First-principles data

Compound & Symmetry & Case & Theory & Ionisation energy [eV] \\
\hline
SbAsO3 & P21/c & sheet, 3 layers & TM & 5.88 \\